Computed values

Ge3Hf5 [No. 193] by MS1 => average DOS within approximately ±0.4 eV of the Fermi level 0.470 states/eV per atom
Ta3Pt4 [I4/mmm], (110) surface, 4.7 Å film by PET-OMAD-S (machine-learned potential) => surface energy 1.99 J m⁻²
AlGaSe4Sr(101) surface [No. 125], 12.0-Å-thick slab by r²SCAN+rVV10 => surface energy 0.73 J m⁻²
MgRhRuSi [No. 216] by PBEsol => V/N 13.0 Å^3/atom
CsN4Nb2Rb [No. 216] by BEEF-vdW => V/N 22.3 Å^3/atom
Y3Rh2NiIn3 [P-62m], (10-10) surface, 19.3 Å film by r²SCAN+rVV10 => average DOS within approximately ±0.2 eV of the Fermi level 0.622 states/eV per atom
Br2Cl4Rb2Ru(100) surface [No. 139], 7.1-Å-thick slab by MACE-MPA-0 (machine-learned potential) => surface energy 0.09 J m⁻²
N8Y5Zr3 [No. 166], neutral N vacancy (next to 3 Y and 3 Zr), 32-atom supercell by r2SCAN => average DOS within approximately ±0.4 eV of the Fermi level 0.232 states/eV per atom
ZrSSe [Pm], Nb substituting for Zr (next to 4 S and 2 Se), 1 in 8 by r²SCAN+D3(BJ) (remark: doubtful) => energy of substitution 2.32 eV
HgZn2SSe2 [P1] by PET-OMat-S+D3(BJ) (machine-learned potential) => G_VRH 22.70 GPa, modulus of elasticity (Hill average) 60.51 GPa, Poisson's ratio from the Hill-averaged bulk and shear moduli 0.333, longitudinal wave speed c_L in a polycrystal 3.842 km s⁻¹, transverse sound velocity v_t of the polycrystalline aggregate 1.924 km s⁻¹, Debye temperature from elastic constants 224.2 K
GaSb, Cu-for-Ga substitution, site fraction 1/16 by AM05 (remark: doubtful: it includes the strain energy of another functional's geometry) => energy of substitution 0.68 eV
Ga3Pd2RhSc3 [No. 189], neutral Rh-on-Sc antisite, 27-atom supercell by PBEsol => average DOS within approximately ±0.4 eV of the Fermi level 0.575 states/eV per atom
Ga5InS2Te4 [No. 8], atomically thin sheet, thickness of 2 layers by PBEsol+D3(BJ) (remark: doubtful) => ionization energy 5.18 eV
Pd2Se6Te(0001) surface [No. 162], 4.8-Å-thick slab by PBEsol+DMFT => maximum PM-phase persistent d-shell moment 0.021 μ_B, largest instantaneous d-shell moment m_inst 0.974 μ_B
rock-salt BaO [Fm-3m] by HSE06 => theoretical largest E_g near the Fermi energy 3.305 eV, theoretical energy gap between occupied and unoccupied states 3.305 eV; vs measured: band gap = 4.0 eV (rocksalt)
Cu2FePt(110) surface [No. 99], 3.8-Å-thick slab by HSE06 => net spin moment 0.97 Bohr magnetons per atom